Task: estimate the r2SCAN+rVV10 result for LiIn2S3I (Cm).
Answer: m_e*[010] 0.24 mₑ, conduction-band effective mass at 3° from the normal to the (001) plane 0.29 mₑ and effective electron mass at 3° to the a direction 0.39 mₑ

Q: What does r2SCAN give for Rh₆SnTc (#123)?
A: The Fermi-level density of states g(E_F) in the presence of SOC is 0.66 per eV per atom.

Q: What does r2SCAN+U give for Han purple (BaCuSi₂O₆) (#142)?
A: The E_f is -2.78 eV/atom.

Task: estimate the r2SCAN result for GaSn₂ (#12).
Answer: plasma frequency 9.55 eV, root-mean-square Fermi velocity 13.5 ×10⁵ m/s, ρ·λ 7.61 ×10⁻¹⁶ Ω m², lowest free-carrier plasma energy 9.16 eV, largest principal value of ω_p 9.88 eV and electrical resistivity times electron mean free path (ρ·λ) for transport along the best axis 7.15 ×10⁻¹⁶ Ω m²